Q: What does r2SCAN+rVV10 give for SH_Se defect in free-standing single-layer 2H-MoSe$_2$ (remark: a lower bound, as the guest's own compounds aren't counted; not checked against measurements)?
A: The formation energy when neutral (Mo-rich, with S from α-S and H from H2 gas) is -0.08 eV and the formation energy when neutral (Se-rich, with S from α-S and H from H2 gas) is 0.94 eV.

Task: estimate the optB88-vdW//rev-vdW-DF2 result for EtCp adsorbed on Al/Ir-terminated IrAl(110) (remark: the same calculation in rev-vdW-DF2 missed its lab check).
Answer: formation energy with CH$_4$(g) and H$_2$(g) as reference states 5.73 eV

Q: What does DFT-r2SCAN give for a Zn atom (bonded to 5 O; 2.49 Å from the defect) at interstitial H (charge -1; as a hydroxyl; nearest metals Zn at 2.4 Å, Zn at 2.5 Å, Ga at 2.5 Å, Ga at 2.5 Å and In at 2.8 Å) in amorphous form of InGaZnO$_4$ (remark: such values missed their lab check; a learned potential made the glass; metals trap two of the electrons, and in HSE06 such forms are almost never as stable as charge +1)?
A: The nuclear quadrupole coupling constant C_Q of ⁶⁷Zn is -17.0 MHz and the EFG asymmetry parameter η is 0.33.

Q: What does r2SCAN+rVV10 give for pseudomorphic niobium on the bare (100) face of cubic-phase TaN (remark: this method missed its lab check on wetting; includes a change of the substrate itself; a soft, vacancy-free slab, unlike the real crystal; the slab's layers can slide, which moves energies by 0.2 eV)?
A: The film growth energy per atom for monolayer 3, referenced to the relaxed bulk metal is -0.08 eV.

Task: estimate the LC-ωPBE-D3(BJ)/SMD//B3LYP-D4 result for the aqueous reaction CH3C(O)OOH + H14OSi9 (SMILES O[Si]12[SiH2][SiH]3[SiH2][SiH]([SiH2][SiH]1[SiH2]3)[SiH2]2) → CH3COOH + H14O2Si9 (SMILES O[Si]12O[SiH2][SiH]3[SiH2][SiH]([SiH2][SiH]1[SiH2]3)[SiH2]2) (undissociated species, c = 1 mol/L, pure H2O as implicit solvent only) (remark: checked against only a few measurements).
Answer: ΔG$_{rxn}$ at 25 °C -503.2 kJ mol⁻¹

Task: estimate the PBEsol (partly with r2SCAN force constants) + T-matrix and Boltzmann transport result for Mg on Zn's site in zinc-blende ZnSe [F-43m] (neutral, 1e20 defects/cm³) (remark: the same calculation in r2SCAN missed its lab check).
Answer: k$_L$ (T = 200 K) 26.0 W/mK, k$_L$ (T = 400 K) 12.0 W/mK and k$_L$ (T = 600 K) 7.43 W/mK

Task: estimate the LAK + Landauer transport result for the interstitially C-doped Σ5 (310)[001] symmetric tilt GB in CsCl-type NiAl (3.86 solute atoms/nm²) (remark: the same calculation in r2SCAN missed its lab check on pure metals' clean boundaries).
Answer: ΔRA relative to the clean boundary 0.318 fΩ m², RA product 0.912 fΩ m², average reflection probability R 47.6 % and conductance per area from the Landauer formula 0.5223 ×10¹⁵ S/m²

Q: What does rev-vdW-DF2//r2SCAN+rVV10 give for the reaction O-H* + SiMe3(NMe2) → O-SiMe3* + HNMe2 (SiMe3(NMe2) = (dimethylamino)trimethylsilane) on dehydrated amorphous SiO$_2$ with 1.4 free OH groups per nm² and strained, exposed Si atoms (in-plane cell area 1.45 nm²) (remark: not checked against measurements; one patch of a glass that a learned potential made; the slab has a lower form)?
A: The reaction energy from the separated reactants to the adsorbed products is -1.37 eV, the reaction energy including product desorption, relative to the separated reactants is -0.96 eV and the desorption energy of the gaseous by-product is 0.41 eV.

Task: estimate the HSE06 (partly with r2SCAN force constants) + T-matrix and Boltzmann transport result for O on a lattice site in cubic diamond (C) (1 × 10²⁰ cm⁻³ defects in the +1 charge state, 1 unpaired electron each, excluding scattering by free carriers) (remark: the same calculation in r2SCAN missed its lab check on dopants that give free carriers; leaves out scattering by the defect's spin or reorientation; from a small supercell, whose images affect the defect strongly).
Answer: κ$_{ph}$ at 300 K for a 20 nm phonon-boundary scattering length 65.8 W/mK, κ$_{ph}$ at 300 K for a 100 nm phonon-boundary scattering length 187 W/mK and κ$_{ph}$ at 300 K for a 1000 nm phonon-boundary scattering length 443 W/mK

Task: estimate the r2SCAN ΔSCF on r2SCAN+rVV10 geometries result for a C atom (in C2H5Al; bonded to 3 H and C) of the adsorbed product of the step N-H* + N-AlEt2* → (N)2AlEt* + C2H6 (earlier: AlEt3 monomer binds at N-H and loses Et as C2H6) on AlN(10-10), with one NH2 on each top Al and one H on each top N (coverage 1.08 per nm²) (remark: its lab check passed, but had no case like this; the product may have lower forms).
Answer: C 1s BE (vs. E$_{vac}$ of the adsorbate-free surface, one-point calibration to experiment) 289.10 eV

Task: estimate the DD-r2SCAN result for a Hf vacancy in hafnon (HfSiO$_4$) (total spin moment of 1 μB in the +1 charge state and 0 μB in the 0 charge state) (remark: such values missed their lab check).
Answer: E$_{em}$ for electron capture at q = +1 (vertical, if radiative) 5.15 eV, E$_{abs}$ for electron photoemission to the conduction band from q = 0 (vertical) 8.26 eV, vertical emission energy for radiative capture of a hole by the defect in charge state 0 0.32 eV and vertical photoionization energy for hole emission from charge state +1 3.43 eV

Task: estimate the RPBE//rev-vdW-DF2 result for BH$_3$(ads) on Mo(110) (remark: the same calculation in rev-vdW-DF2 missed its lab check on binding energies).
Answer: G$_{ads}$ (harmonic), 10 Pa, 200 °C -1.24 eV, G$_{ads}$ (harmonic), 10 Pa, 300 °C -0.99 eV and G$_{ads}$ (harmonic), 10 Pa, 400 °C -0.74 eV